Calculated properties

## B4N2PSb (#8)
rev-vdW-DF2 results
volume: 11.4 Å³ per atom

## La3CuZrS7 (lanthanum copper zirconium sulfide) (#173), -1.2% biaxial strain in the (10-10) plane
r2SCAN results
volume: 23.8 Å³ per atom

## rock-salt yttrium monoselenide
LAK results
computed band gap: 0.00 eV
observed: band gap 0 eV (a metal, no gap)

## gold(I) cyanide (#160)
rVV10 results
hole mass (harmonic mean over directions): 1.332 m_e
elastic constant C11: 20.52 GPa
elastic constant C12: 8.47 GPa
elastic constant C13: 9.34 GPa
elastic constant C33: 628.1 GPa